vdW-DF-C09 predicts that orthorhombic SrPt<sub>2</sub>Zn<sub>3</sub> in Cmcm, #63 (remark: doubtful: it includes the strain energy of another functional's geometry) has a total-energy difference E − E_P6/mmm of 24.29 meV per atom.